* Mo4VNb (P2_1/m): PBEsol density of states within about 0.4 eV of the Fermi level 0.559 states/eV per atom
* PuIn3 (P4/mmm), +0.8% biaxial strain in the (001) plane: r2SCAN (remark: not the ground state) density of states within about 0.4 eV of the Fermi level 0.916 states/eV per atom, largest spin moment on one atom 5.226 μB
* ordered PtReSe2.5Te1.5 (P3m1): LDA density of states within about 0.4 eV of the Fermi level 0.672 states/eV per atom
* Zr5CdPb3 (P63/mcm), -1% biaxial strain in the (0001) plane: mTASK density of states within about 0.4 eV of the Fermi level 0.652 states/eV per atom
* Zr4C2NO (P-1): PBEsol density of states within about 0.4 eV of the Fermi level 0.276 states/eV per atom, energy relative to the Cmmm order -6.607 meV/atom
* ordered CrTa0.5Nb0.5C2 (Cmmm): HISS density of states within about 0.4 eV of the Fermi level 0.117 states/eV per atom, spin polarisation near the Fermi level 4.99 %, largest spin moment on one atom 2.624 μB
* ordered Cu2SnSe0.5S0.5Te2 (Cm): MS-B86bl density of states within about 0.4 eV of the Fermi level 0.244 states/eV per atom
* Mo3NbSe5Te3 (P3m1): BEEF-vdW density of states within about 0.4 eV of the Fermi level 0.276 states/eV per atom, spin polarisation near the Fermi level -3.99 %, largest spin moment on one atom 0.355 μB
* Si7C5Ge2 (R3m), at 1 GPa: HSE06 density of states within about 0.4 eV of the Fermi level 0.155 states/eV per atom
* Fe2MnRh6Ti3 (C2/m): r2SCAN (remark: not the ground state) density of states within about 0.4 eV of the Fermi level 0.570 states/eV per atom, spin polarisation near the Fermi level -58.04 %, largest spin moment on one atom 3.988 μB
* GaCr2N (R3m), no spin: SOGGA density of states within about 0.4 eV of the Fermi level 1.050 states/eV per atom, energy relative to the ferromagnetic start 2.41 meV per Cr atom
* CuTaTe5 (Cmcm): HSE06 (remark: doubtful) density of states within about 0.4 eV of the Fermi level 0.347 states/eV per atom
* Ni12Pt3Mn (P4/mmm): r2SCAN density of states within about 0.4 eV of the Fermi level 0.988 states/eV per atom, spin polarisation near the Fermi level -65.87 %, shear modulus (Hill average) 96.96 GPa, Young's modulus (Hill average) 252.5 GPa, elastic constant C11 301.2 GPa, elastic constant C12 172.9 GPa
* Cu2LaSrGe12 (I4/mmm), -0.5% biaxial strain in the (100) plane: r2SCAN density of states within about 0.4 eV of the Fermi level 0.375 states/eV per atom, energy relative to the unstrained cell 0.324 meV/atom, mean in-plane stress, positive in tension -0.354 GPa
* WCrZr10 (P-1), -1.6% biaxial strain in the (001) plane: HSE06 density of states within about 0.4 eV of the Fermi level 0.977 states/eV per atom
* Ni8LaCaSr2 (R3m), at 8 GPa: BEEF-vdW density of states within about 0.4 eV of the Fermi level 0.678 states/eV per atom